Calculated properties

Crystal	Symmetry	Case	Method	Remark	Result	experiment
wurtzite MgSe	-	-	r2SCAN	-	density 3.26 g/cm³; energy above competing phases -728 meV/atom; cohesive energy 3.59 eV/atom	MgSe (cubic): density = 4.2 g/cm³; MgSe (phase not stated): cohesive energy = 662 kJ/mol (heats of formation)
AgAlGeTe4	I-4	(211) surface	r2SCAN	-	surface energy 0.4 J/m2	-
Mn₃FeSi₄	R3	-	r2SCAN	-	bulk modulus 190 GPa	-
Hf₂Ti₃Ga₄	Cmcm	-	PBEsol	-	net moment 0.0 μB/atom	-
NaNbS₆	Cc	(100) face	r2SCAN+rVV10	-	surface energy 0.3 J/m2	-
Fe4Ni15Rh	P4/mmm	-	r2SCAN	-	mass that the first step takes up as S 2.7 %	-
Li₂Cu₅Si₄O₁₄	P-1	-	r2SCAN+U+rVV10	-	energy of formation -2.1 eV/atom	-
TbPt₃Zn₂	P6₃/mmc	(11-20) face	r2SCAN	-	surface energy 1.5 J/m2	-
Fe₃B₂	P4/mbm	(211) face	PBEsol	-	surface energy 2.8 J/m2	-
zircon-type NbBO₄	-	-	HSE06	-	theoretical band gap 4.3 eV	-
BaAs2	Pc	(011) surface	r2SCAN	may be polar	surface energy 0.5 J/m2	-
Ba₆N₃Br₂Cl	P-3m1	-	HSE06	-	theoretical least direct gap 1.91 eV	-
Cu₂ZnSnTe₂Se₂	C2	-	r2SCAN+rVV10	-	Debye mean of the sound speeds 2.28 km/s; highest sound speed in any direction 4.24 km/s; lowest sound speed in any direction 1.61 km/s; acoustic impedance of a polycrystal 23.5 MRayl; least lattice thermal conductivity at 300 K by Cahill's model 0.50 W/(m K)	-
Ni₃Ir₂	R-3m	-	r2SCAN	-	energy of formation 0.0 eV/atom	-
Sc₂SCl₂	C2/m	-	the RPA on formation and cohesion (on r2SCAN's orbitals)	-	cohesive energy by the RPA 4.71 eV per atom; formation energy by the RPA -2.13 eV per atom	-
Ba₃SbBO₃	P6₃/mmc	-	r2SCAN	-	energy of formation -2.5 eV/atom	-
chalcopyrite AgGaSe₂	-	-	DD-r2SCANH with spin-orbit coupling	-	theoretical band gap 1.6 eV	band gap = 1.83 eV (direct)
cubic K2LiAlF6	Fm-3m	-	AFQMC on cohesion (with the RPA's size correction)	-	cohesive energy by AFQMC 4.744 eV per atom; share of the cohesive energy that comes from correlation 26 %	-
BaLa₄Ag₅	P4/mmm	-	r2SCAN	-	shear modulus 17 GPa; Young's modulus 44 GPa	-
PbZrO4	P21212	-	r2SCANh	-	theoretical least direct gap 2.79 eV; density 7.88 g/cm³; energy above competing phases 35 meV/atom	-
LiBaH3	Pm-3m	-	diffusion Monte Carlo on cohesion (with LDA's fixed nodes)	-	cohesive energy by diffusion Monte Carlo 2.77 eV per atom	-
AgHg₂GaSe₄	I-42m	-	r2SCANh	-	theoretical band gap 0.6 eV	-
Co₂FeSi	Fm-3m	u: 6.2, double counting: fixed, bands: r2scan, kelvin: 600	r2SCAN+DMFT at 600 K with U = 6.2 eV and a fixed double counting, paramagnetic	-	paramagnet's gap by DMFT 0.0 eV; paramagnet's largest lasting local moment along one axis by DMFT 2.47 μB; largest instantaneous local moment along one axis by DMFT 2.70 μB	-
NaBaNb₂O₆	P4/mmm	-	PBEsol+DMFT at 600 K	-	magnetic ions' share of the states at the poorer edge of the gap by DMFT, taken as 0 if there is no gap or a wide band sets it 0.00 %	-